First-principles data

r2SCAN predicts that LaMnNiP₂ in I-4m2 has an EF-referenced center of mass of the occupied Ni 3d partial DOS of -2.14 eV, a 3p orbital population per P atom (occupied states) of 3.9 and an EF-referenced center of mass of the occupied P 3p partial DOS of -4.04 eV.
r2SCAN predicts that Ti₁₂Al₃Ge in Pmmm has a net magnetic moment μ of 0.0 μ_B/atom.
r2SCAN shifted to the HSE06 gap predicts that OsGa2 in Fddd has a theoretical absorption threshold measured from the band-gap energy of 0.29 eV, a photon energy hν at the 10 per micron onset of direct absorption of 1.91 eV, an α at 589 nm (direct transitions only) of 30 per μm and an ideal PCE at 0.5 μm absorber thickness (direct transitions only) of 23.4 %.
r2SCAN gives Gd2MoO6 in I41/acd a band gap pressure coefficient of -49.4 meV/GPa, a theoretical slope of Eg versus the natural logarithm of volume of 5.87 eV, a theoretical direct band gap deformation potential ∂Eg,dir/∂ln V of 5.89 eV, a volume scaling exponent of the magnetic moment of 0.02 and a bulk modulus under hydrostatic loading of 119 GPa.
r2SCAN gives Hf15SiO32 in P1 a formation energy relative to the convex hull of 52 meV/atom, a cohesion energy of 7.69 eV per atom, a ρ of 9.74 g/cm³, a spin-orbit-corrected formation energy per atom of -3.701 eV per atom and an atomisation energy per atom including spin-orbit effects of 7.57 eV per atom.
r2SCAN predicts that YAu2Ga2 in P4/nmm has a CIE 1976 lightness of 79, a CIELAB a* of 0.00, a b* (CIELAB color) of 9 and a chroma (C*ab) of 9.
r2SCAN+rVV10 gives Y₉C₄OI₈ in Pmmn a real part of the relative permittivity at 633 nm of 6.6 and an ε″(633 nm) of 2.2.
r2SCAN gives Rb₂Zn(SeO₃)₂ in R-3m a theoretical minimum direct energy gap of 4.97 eV.
r2SCAN gives Sr₂Au in Cmc2₁ an interband imaginary permittivity ε″ at 0.5 eV of 42, an interband imaginary permittivity ε″ at 0.75 eV of 22, an interband imaginary permittivity ε″ at 1 eV of 26, an interband imaginary permittivity ε″ at 1.25 eV of 30, an interband imaginary permittivity ε″ at 1.5 eV of 19 and an interband imaginary permittivity ε″ at 2 eV of 8.3.
r2SCAN+rVV10 predicts that InSbSe₃ in Cmc2₁ has a 5s orbital population per In atom (occupied states) of 1.1, an occupied In 5s band center relative to the valence band maximum of -6.20 eV, a 5p orbital population per In atom (occupied states) of 1.6, a 5s orbital population per Sb atom (occupied states) of 1.9, an occupied Sb 5s band center relative to the valence band maximum of -8.54 eV and a 5p orbital population per Sb atom (occupied states) of 2.5.
r2SCAN+rVV10 gives Ag₂OsCl₄F₂ in C2/m an average osmium spin moment with its induced spin polarisation included of 2 μ_B.
r2SCAN predicts that Pt₃Cu₂Ga in Cmmm has an E_form of -0.4 eV per atom.
r2SCAN gives the 99Ru Mössbauer spectrum of CaLa₈Ru₄ in C2/m a site-averaged isomer shift δIS (rel. to Ru metal) of 0.26 mm/s.
r2SCAN predicts that Y4CuO7 in C2/m has a bulk/shear modulus ratio of 2.42, a P-wave velocity VP of 6.23 km/s, a S-wave velocity VS of 3.22 km/s, a Debye velocity of 3.60 km/s, a Debye characteristic temperature of 458 K and a κ_min of 1.3 W/m-K.
r2SCAN+rVV10 predicts that Hg₂IrBr₈ in C2/m has a formation energy relative to the convex hull of 24 meV/atom, a cohesion energy of 2.32 eV per atom, a ρ of 6.33 g/cm³ and a spin-orbit-corrected formation energy per atom of -0.413 eV per atom.
r2SCAN predicts that La3NiRh2InSn2 in Amm2 has a 5d orbital population per La atom (occupied states) of 2.2, an EF-referenced center of mass of the occupied La 5d partial DOS of -2.31 eV, a 4f orbital population per La atom (occupied states) of 0.2, an EF-referenced center of mass of the occupied La 4f partial DOS of -1.55 eV, a 3d orbital population per Ni atom (occupied states) of 8.9 and an EF-referenced center of mass of the occupied Ni 3d partial DOS of -1.67 eV.